In2Al2SbAs3 (P-4m2), -0.75% uniaxial strain along [001] / PBEsol / volume: 27 Å³ per atom
Rb3NbSe4 (No. 217) / PET-OMat-S (machine-learned potential) / formation energy: -1.1 eV per atom
KInO2 (No. 164) / MS2 / calculated smallest direct gap: 2.608 eV
iron tetrafluoride (FeF4) (No. 65), uniaxial strain ∥ [100]: +0.75% / MS0 (remark: not the ground state) / largest spin moment on one atom: 3.292 μB
ZnRhF6 (No. 148), +1.6% (0001) biaxial strain / r2SCAN / volume: 12 Å³ per atom
Mg2CdO3 (No. 131), constrained to the Mg2ZnO3 lattice / HSE06 / calculated band gap: 2.9 eV
Rh3CuAl4 (No. 123) / HSE06 / formation energy: -1.1 eV per atom
cadmium diphosphide (CdP2) (No. 164) / SOGGA / density of states within about 0.2 eV of the Fermi level: 0.164 states/eV per atom / mean Fermi velocity: 6.010 10⁵ m/s